## GaSi3 (P-3m1)
DFT (r2SCAN) results
volume: 20.5 Å³ per atom

## HfWO₅ (P-1)
HSE06+D3 results
volume: 11.9 Å³ per atom

## Pt₂MoO₇ (P2₁/c)
DFT (PBEsol) results
volume: 10.9 Å³ per atom

## BaGa2GeSe6 (P4212), no spin
DFT (r2SCAN) results
volume: 30.5 Å³ per atom